We ran hybrid DFT (HSE06) on Al_Ga-H complex near the a-Al2O3/a-InGa3Zn2O8 interface (0.3 Å from interface 1 on the amorphous InGa3Zn2O8 side) (remark: one site in one model; not checked against measurements) and found that its binding energy relative to interstitial H 5.5 Å into amorphous InGa3Zn2O8, bound positive, Fermi level at the amorphous InGa3Zn2O8 valence band edge is -0.04 eV, its binding energy of H relative to interstitial H at 5.5 Å into the amorphous InGa3Zn2O8, positive for bound, EF at the a-InGa3Zn2O8 midgap is -0.04 eV and its binding energy (positive if bound) relative to interstitial H 5.5 Å into the amorphous InGa3Zn2O8, Fermi level at the CBM of amorphous InGa3Zn2O8 is -0.04 eV.